[B3LYP-D4/C-PCM] aqueous In–N cleavage intermediate of In(OH)2(H2O)-NHIn(OH)2(H2O) (cluster model for InN) with HCl as the attacking reagent, 3 further explicit waters, etchant at 1 mol/L, its parts already together, a path on which the metal first binds the new group; at this point: with the bond whole and a new group other than water on the metal: In-N distance (bond to the leaving group) = 2.187 Å, In-Cl distance (new bond) = 2.530 Å, angle between the new bond and the bond to the leaving group = 98 degrees
[ωB97X-D3(BJ)] gaseous In(NMe3)⁻, triplet, anion of: (trimethylamine)indium (remark: more diffuse functions might bind the anion more; the ion is at best metastable): In-N distance = 2.747 Å
[B3LYP-D4/C-PCM] first transition state in the aqueous cleavage of the In-N bond of In(OH)2(H2O)-NHIn(OH)2(H2O) (a cluster model of InN) by H2O2 (keeping its O-O bond), 3 further explicit waters, etchant at 1 mol/L, a path on which the metal first binds the new group; at this point: In-O forms and H transfer: In-N distance (bond to the leaving group) = 2.145 Å, magnitude of the imaginary frequency = 80 cm-1, In-O distance (forming bond) = 3.113 Å, angle between the forming bond and the bond to the leaving group = 99 degrees
[B3LYP-D4/C-PCM] the transition state in the aqueous cleavage of the In-N bond of In(OH)2(H2O)-NH2 (a cluster model of InN) by OH⁻, 3 further explicit waters, etchant at 1 mol/L, hydrolysis; at this point: In-N breaks: In-N distance (bond to the leaving group) = 3.156 Å, magnitude of the imaginary frequency = 117 cm-1
[ωB97X-D3(BJ)] gaseous In(NEtMe)2⁻, singlet, anion of: bis(ethylmethylamido)indium: In-N distance (center to ligand) = 2.180 Å, N-In-N angle = 95 degrees
[ωB97X-D3(BJ)] gaseous In(NMe3), name: (trimethylamine)indium: In-N distance = 2.556 Å
[B3LYP-D4/C-PCM] transition state in the aqueous cleavage of the In-N bond of In(OH)2(H2O)-NHIn(OH)2(H2O) (a cluster model of InN) by acid hydrolysis with H3O⁺, 3 further explicit waters, etchant at 1 mol/L, hydrolysis; at this point: In-N breaks and 2 H transfers: In-N distance (bond to the leaving group) = 3.014 Å, magnitude of the imaginary frequency = 150 cm-1
[ωB97X-D3(BJ)] gaseous In(NH2)⁺, doublet, cation of: amidoindium: In-N distance = 2.577 Å
[B3LYP-D4/C-PCM] transition state 1 in the aqueous-phase In–N scission of the InN model cluster InCl2(H2O)-NH2 by HBr, 3 further explicit waters, etchant at 1 mol/L, its parts already together, a path on which the metal first binds the new group; at this point: In-Br forms (remark: the vibrations don't confirm a saddle): In-N distance (bond to the leaving group) = 2.237 Å, magnitude of the imaginary frequency = 26 cm-1, In-Br distance (forming bond) = 3.814 Å, angle between the forming bond and the bond to the leaving group = 66 degrees
[B3LYP-D4/C-PCM] transition state 1 in the aqueous-phase In–N scission of the InN model cluster InCl2(H2O)-NH2 by H3PO4, 3 further explicit waters, etchant at 1 mol/L, a path on which the metal first binds the new group; at this point: In-O forms: In-N distance (bond to the leaving group) = 2.209 Å, magnitude of the imaginary frequency = 66 cm-1, In-O distance (forming bond) = 3.250 Å, angle between the forming bond and the bond to the leaving group = 59 degrees
[PBE0-D3(BJ)] gaseous [In(NEt2)]2: In-N distance (centre to ligand) = 2.375 Å, intrinsic atomic orbital charge on the central In = 0.33 e, Bader charge on the central In = 0.62 e, distance between the two central atoms = 3.623 Å
[B3LYP-D4/C-PCM] transition state 1 in the aqueous-phase In–N scission of the InN model cluster InCl2(H2O)-NH2 by HF, 3 further explicit waters, etchant at 1 mol/L, a path on which the metal first binds the new group; at this point: In-F forms: In-N distance (bond to the leaving group) = 2.194 Å, magnitude of the imaginary frequency = 85 cm-1, In-F distance (forming bond) = 3.038 Å, angle between the forming bond and the bond to the leaving group = 60 degrees
[ωB97X-D3(BJ)] gaseous In(NMe2)3⁻, doublet, anion of: tris(dimethylamido)indium: In-N distance (center to ligand) = 2.128 Å, N-In-N angle = 105 degrees
[B3LYP-D4/C-PCM] the second transition state in the aqueous cleavage of the In-N bond of In(OH)2(H2O)-NHIn(OH)2(H2O) (a cluster model of InN) by H3PO4, 3 further explicit waters, etchant at 1 mol/L, a path on which the metal first binds the new group; at this point: In-O forms: In-N distance (bond to the leaving group) = 2.211 Å, magnitude of the imaginary frequency = 81 cm-1, In-O distance (forming bond) = 2.730 Å, angle between the forming bond and the bond to the leaving group = 99 degrees
[ωB97X-D3(BJ)] gas-phase reaction InF3 + N2H4 → In(NH2NH)F2 + HF: In-N distance (new bond in the first product) = 1.98 Å, In-N Mayer bond order (new bond in the first product) = 1.13, Hirshfeld charge on the In in the first product = 0.86 e, H-F distance (new bond in the second product) = 0.93 Å, H-F Mayer bond order (new bond in the second product) = 0.97
[PBE0-D3(BJ)] gaseous In(NEtMe)3: In-N distance (centre to ligand) = 2.034 Å, intrinsic atomic orbital charge on the central In = 1.01 e, Bader charge on the central In = 1.60 e
[B3LYP-D4/C-PCM] TS2 structure on the In–N cleavage pathway of In(OH)2(H2O)-NHIn(OH)2(H2O) (a molecular model of InN) reacting with HF in water, 3 further explicit waters, etchant at 1 mol/L, a path on which the metal first binds the new group; at this point: In-N breaks and H transfer: In-N distance (bond to the leaving group) = 2.940 Å, magnitude of the imaginary frequency = 161 cm-1
[B3LYP-D4/C-PCM] second transition state in the aqueous cleavage of the In-N bond of [In(OH)3-NH2]⁻ (a cluster model of InN in an alkali) by HCl, 3 further explicit waters, etchant at 1 mol/L, its parts already together, a path on which the metal first binds the new group; at this point: In-N breaks: In-N distance (bond to the leaving group) = 3.135 Å, magnitude of the imaginary frequency = 126 cm-1